DFT results

## Hf4ZrC5 in I4/m, (100) surface, 14.6 Å film
HSE06 results
remark: doubtful: it includes the strain energy of another functional's geometry
E_surf: 2.55 J/m²

## Ca3Hf2TaN6 in C2/m, (100) surface, 6.9 Å film
PBEsol results
E_surf: 1.21 J/m²

## scandium titanium oxide ScTiO in P4/nmm, (110) surface, 8.9 Å thick film
HSE06 results
remark: doubtful: it includes the strain energy of another functional's geometry
E_surf: 1.40 J/m²

## Rh2Pt intermetallic in Pnma, (100) surface, 10.8 Å thick film
PET-OMat-S (machine-learned potential) results
E_surf: 2.23 J/m²

## ordered Cd0.4Zn0.6Se(100) slab in I-4m2, 4.1 Å thick film
r2SCAN+D3(BJ)-ATM results
remark: doubtful: it includes the strain energy of another functional's geometry
E_surf: 0.41 J/m²

## HfAgZn intermetallic in I4mm, (100) surface, 7.6 Å thick film
HSE06 results
remark: doubtful: it includes the strain energy of another functional's geometry
E_surf: 1.62 J/m²

## barium titanium hydride BaTiH4 in R-3m, (11-20) surface, 5.2 Å thick film
PET-OMat-S (machine-learned potential) results
E_surf: 0.05 J/m²

## rubidium thallium bromide Rb2TlBr3 in Immm, (100) surface, 9.5 Å thick film
PBEsol results
E_surf: 0.18 J/m²

## In2B2PAs3(010) slab in Cm, 3.7 Å thick film
HSE12s results
remark: doubtful: it includes the strain energy of another functional's geometry
E_surf: 0.21 J/m²

## AuCu4 intermetallic in I4/m, (110) surface, 8.3 Å thick film
LDA results
remark: doubtful: it includes the strain energy of another functional's geometry
E_surf: 2.26 J/m²
experimental value: Cu0.8Au0.2 (alloy): mean surface energy 1.16 J/m² (1123 K)

## BaMgAg2In in I-4m2, (100) surface, 4.5 Å film
HISS results
remark: doubtful: it includes the strain energy of another functional's geometry
E_surf: 0.66 J/m²

## Hf4NiGe in I422, (100) surface, 12.9 Å film
PET-OMat-S (machine-learned potential) results
E_surf: 1.94 J/m²

## cesium gallium bismuth hydride CsGaBiH in P3m1, (11-20) surface, 13.6 Å thick film
HSE06 results
remark: doubtful: it includes the strain energy of another functional's geometry
E_surf: 0.28 J/m²

## Ta4Ru3Al in P4/mmm, (110) surface, 10.6 Å film
PBEsol results
E_surf: 2.26 J/m²

## Sr5Se4Te in I4/m, (100) surface, 14.9 Å film
GAM results
remark: doubtful: it includes the strain energy of another functional's geometry
E_surf: 0.44 J/m²

## cesium copper gold chloride Cs2CuAuCl6 in I4/mmm, (100) surface, 7.1 Å thick film
MACE-MPA-0 (machine-learned potential) results
E_surf: 0.10 J/m²

## Au2Cu in I4/mmm, (001) surface, 16.5 Å film
r²SCAN results
E_surf: 0.83 J/m²

## tantalum diarsenide (TaAs2) in I4/mmm, (100) surface, 10.2 Å thick film
r2SCAN+SOC results
remark: doubtful: it includes the strain energy of another functional's geometry
E_surf: 1.25 J/m²

## radium tin fluoride RaSnF6 in R-3, (11-20) surface, 3.8 Å thick film
HISS+SOC results
remark: doubtful: it includes the strain energy of another functional's geometry
E_surf: 0.24 J/m²

## IrNiCuAl in F-43m, (110) surface, 6.2 Å film
PET-OMat-S (machine-learned potential) results
remark: doubtful: the cell's symmetry or starting geometry may have kept it from a lower structure
E_surf: 1.88 J/m²

## BaZn2 intermetallic in Imma, (110) surface, 4.2 Å thick film
PBEsol results
E_surf: 0.64 J/m²

## hafnium niobium nitride Hf4NbN4 in I4/m, (001) surface, 4.5 Å thick film
HSEsol results
remark: doubtful: it includes the strain energy of another functional's geometry
E_surf: 2.00 J/m²

## Mn2TiS4 in C2/m, (110) surface, 9.4 Å film
PBEsol results
E_surf: 0.82 J/m²

## cesium sodium tantalum sulfide CsNa2TaS4 in I-42m, (100) surface, 14.4 Å thick film
PET-MAD-S 1.6+D3(BJ) (machine-learned potential) results
E_surf: 0.34 J/m²

## PdNi3In6 in P3m1, (11-20) surface, 6.6 Å film
SevenNet-0 (machine-learned potential) results
E_surf: 0.62 J/m²

## Sc2La2Ge2N(100) slab in I4/mmm, 8.7 Å thick film
PBEsol results
E_surf: 1.39 J/m²

## sodium gallium arsenide NaGaAs in C2/m, (001) surface, 14.2 Å thick film
vdW-DF-C09 results
remark: doubtful: it includes the strain energy of another functional's geometry
E_surf: 0.34 J/m²

## strontium phosphide Sr2P in R-3m, (11-20) surface, 8.9 Å thick film
r2SCAN+rVV10 results
E_surf: 0.68 J/m²

## Ca2LaCu intermetallic in P4mm, (110) surface, 10.2 Å thick film
PET-MAD-S 1.6 (machine-learned potential) results
E_surf: 0.62 J/m²

## CsNa2H2F in Immm, (010) surface, 4.6 Å film
HSE06 results
E_surf: 0.19 J/m²

## CdNaSbS3(110) slab in C2/c, 8.5 Å thick film
PBEsol+D3(BJ) results
remark: doubtful: it includes the strain energy of another functional's geometry
E_surf: 0.56 J/m²

## IrCo2Ni intermetallic in P-6m2, (11-20) surface, 5.2 Å thick film
LDA results
remark: doubtful: it includes the strain energy of another functional's geometry
E_surf: 3.39 J/m²